Computed values

When the Y-Zn-Al compound Y₃Zn₂Al₇ [#166] is calculated with HSE12s (remark: doubtful), the electronic DOS in a window of about ±0.4 eV centered on the Fermi energy is 0.281 states/eV per atom.